Simulation summary

| compound | space group | system | functional | remark | result |
|---|---|---|---|---|---|
| Rb₄CdBr₆ | R3̄c | - | r²SCAN+D3(BJ)-ATM | - | computed widest DOS gap near the Fermi level EF 3.899 eV; computed E_gap (HOMO-LUMO) 3.899 eV |
| Ti₆PdIn | Pm3̄ | Co at the Pd position (CoPd), 1 of 4 replaced | r²SCAN-L | doubtful: it includes the strain energy of another functional's geometry | ΔE_sub 1.0 eV |
| SrLa₅Au₆ (100) surface | Cmmm | d_slab = 7.9 Å | r²SCAN+SOC | - | average DOS within approximately ±0.2 eV of the Fermi level 0.760 states/eV per atom |
| AuAsTe (100) surface | C2/m | d_slab = 17.7 Å | r2SCAN | - | mean NN distance 2.575 angstrom; vertical distance between the film's topmost and bottommost nuclei 15.36 angstrom; shortest interatomic distance 2.503 angstrom |
| MgTa₂S₄ | Pnnm | - | SOGGA | - | G_VRH 63.59 GPa; Hill Young's modulus EH 157.2 GPa; Poisson's ratio (Voigt–Reuss–Hill average) 0.236; longitudinal wave speed cL in a polycrystal 5.114 km/s; shear sound speed (polycrystalline) 3.006 km/s; θD^el 383.2 K |
| CoPdZn₆ | P4/mmm | Au at the Pd position (AuPd), 1 of 4 replaced | r²SCAN+rVV10 | - | ΔE_sub 1.0 eV |
| NbMoSn₄ | I4/mcm | Al at the Sn position (AlSn), 12.5% Al-doped | PBEsol | - | average DOS within approximately ±0.4 eV of the Fermi level 0.605 states/eV per atom |
| La₄YSn₃ | I4/mcm | - | MACE-MPA-0 (machine-learned potential) | without LO-TO splitting | highest-frequency Γ mode without LO–TO splitting 144 1/cm |
| Cs₂TiBr₅I | I4mm | - | PBEsol | - | mean atomic volume 35 Å3/atom |
| CdZnO2 | I-42d | Al substituting for Zn, 1 in 8 | vdW-DF-cx | - | computed E_gap (HOMO-LUMO) 0.000 eV |
| Au₃Ge₂ (010) surface | P1̄ | d_slab = 10.5 Å | HSE06 | doubtful: it includes the strain energy of another functional's geometry | specific surface energy 0.5 J m⁻² |
| Ru₂Zn₁₁In | P1 | closely spaced impurity pair | OFR2 | doubtful: it includes the strain energy of another functional's geometry | pair association energy (negative favors association) 0.058 eV |
| Sr₆Sb₃O₂ | I4/mmm | - | HSE06 | - | average DOS within approximately ±0.4 eV of the Fermi level 0.498 states/eV per atom |
| Mg3Zr | P4/mmm | neutral Mg vacancy (next to 12 Mg), 48-atom cell | r2SCAN | - | average DOS within approximately ±0.4 eV of the Fermi level 0.628 states/eV per atom |
| CaPdAs₂ | Cmcm | - | PBEsol | - | mean atomic volume 20 Å3/atom |
| Y8Ti | I4/mmm | - | r2SCAN | - | average DOS within approximately ±0.2 eV of the Fermi level 1.520 states/eV per atom |
| Ta₆Al₇ (101̄1) surface | R3̄m | d_slab = 13.1 Å | r2SCAN | - | WF 4.0 eV |
| beta-lead(IV) oxide (001) surface | - | d_slab = 5.1 Å | SCAN | - | ionization potential (IP) 6.7 eV |
| HgZn2S2Se | P3m1 | (11-20) surface, 4.0 Å film | SCAN+rVV10 | - | CBM depth below vacuum 3.8 eV |
| Sc₂ZrPd | P4/mmm | - | HSE06 | doubtful: it includes the strain energy of another functional's geometry | formation energy -0.5 eV per atom |
| Al₂S₂Se | C2/m | - | PBEsol+D3 | doubtful: it includes the strain energy of another functional's geometry | formation energy -1.0 eV per atom |
| LiF₂H (101̄0) surface | R3̄m | d_slab = 5.2 Å | HSE06 | - | specific surface energy 0.4 J m⁻² |
| SnCo₃Ge₂ | P6/mmm | neutral Sn vacancy (VSn), calculated in a cell of 36 atoms | SOGGA | - | average DOS within approximately ±0.4 eV of the Fermi level 0.748 states/eV per atom; spin polarization near the Fermi level -18.77 %; total spin moment ms of the cell 2.679 Bohr magnetons; largest local spin magnetic moment μ_spin 0.503 Bohr magnetons |
| Y₂ScIn₂ (100) surface | P4/mbm | d_slab = 7.8 Å | r2SCAN | - | average DOS within approximately ±0.2 eV of the Fermi level 1.181 states/eV per atom |